DFT results

Calculations on gaseous Mo(NtBu)2⁻ (quartet, anion of: bis(tert-butylimido)molybdenum) with B2GP-PLYP-D3(BJ)//ωB97X-D3(BJ) (remark: the doublet is spin-contaminated, so the true gap may differ much) yield an electronic energy of the doublet relative to the quartet of 0.16 eV.
Calculations on gaseous OsF3 (name: osmium trifluoride) with r2SCAN-D4//ωB97X-D3(BJ) (remark: the doublet is spin-contaminated, so the true gap may differ much) yield an electronic energy of the doublet relative to the quartet of 0.38 eV.
Calculations on gaseous TaI3⁻ (quartet, anion of: tantalum triiodide) with ωB97M-V//ωB97X-D3(BJ) (remark: the doublet is spin-contaminated, so the true gap may differ much) yield an electronic energy of the doublet relative to the quartet of 0.45 eV.
With ωB97M-V//ωB97X-D3(BJ), we obtain for gaseous FeI2(CO)2⁺ (quartet, rearranged, cation of: dicarbonyldiiodoiron) (remark: the doublet is spin-contaminated, so the true gap may differ much; spin-contaminated) an electronic energy of the doublet relative to the quartet of 0.50 eV.
Calculations on gaseous Ru(O2CH) (name: (formato)ruthenium) with r2SCAN-D4//ωB97X-D3(BJ) (remark: the doublet is spin-contaminated, so the true gap may differ much) yield an electronic energy of the doublet relative to the quartet of 0.46 eV.
With ωB97M-V//ωB97X-D3(BJ), we obtain for gaseous WS2⁻ (quartet, anion of: tungsten disulfide) (remark: the doublet is spin-contaminated, so the true gap may differ much) an electronic energy of the doublet relative to the quartet of 0.26 eV.
Calculations on gaseous RhHCl2⁺ (quartet, rearranged, cation of: dichlorohydridorhodium) with r2SCAN-D4//ωB97X-D3(BJ) yield an electronic energy of the doublet relative to the quartet of 0.31 eV.
With B2GP-PLYP-D3(BJ)//ωB97X-D3(BJ), we obtain for gaseous IrI3⁺ (quartet, cation of: iridium triiodide) (remark: a ground state's spin is unsure) an electronic energy of the doublet relative to the quartet of 0.13 eV.